| crystal | system | functional | remark | result |
|---|---|---|---|---|
| bare (0001) face of low quartz (SiO<sub>2</sub>) terminated by siloxane groups | reaction H2O → OH* + H* (dissociative adsorption), cell area 1.44 nm² | HSE06-D3(BJ)//r2SCAN+rVV10 with a ωB97M-V cluster correction | r2SCAN+rVV10 missed its lab check on barriers; may be largely strain; the products lie above the transition state; the saddle covers only part of the step | ΔE‡ relative to the adsorbed reactants 1.66 eV; ΔE‡ relative to separated reactants 1.48 eV |
| a-WO<sub>3</sub> with 4.1 OH/nm² (W native oxide model) | reaction Ru(cymene)(chd) → Ru(cymene)* + chd (Ru(cymene)(chd) = (1,3-cyclohexadiene)(p-cymene)ruthenium), surface cell area 1.46 nm² | HSE06-D3(BJ)//r2SCAN+rVV10 | r2SCAN+rVV10 missed its lab check on barriers; a lower path may exist; an electron probably moves on adsorption; from a constrained structure, not a true saddle; its electronic state is in doubt; one patch of a glass that a learned potential made; the adsorbed molecule is an ion | energy barrier with respect to the adsorbed state 2.15 eV |
| β-Si<sub>3</sub>N<sub>4</sub>(0001) (NH<sub>2</sub>: 6.0/nm², NH: 6.0/nm²) | reaction N-H* + AlMe2(OiPr) → N-AlMe2* + iPrOH (first ligand exchange), cell area 1.50 nm² | RPBE//r2SCAN+rVV10 | r2SCAN+rVV10 missed its lab check on barriers | ΔE‡ relative to the adsorbed reactants 0.94 eV; ΔE‡ relative to separated reactants 0.53 eV; back-reaction barrier from the surface-bound products 0.29 eV; overall activation energy (maximum energy increase from any state to any later state, including desorption) 0.97 eV |
| Si(001)-(2×1):H surface, apart from the reacting sites | reaction Cl* + H* → HCl(g) (recombinative desorption) at the two atoms of one dimer (Ge-Cl and Ge-H), 2.36 nm² supercell | rev-vdW-DF2//r2SCAN+rVV10 | r2SCAN+rVV10 missed its lab check on barriers; no saddle was found | activation energy 1.89 eV |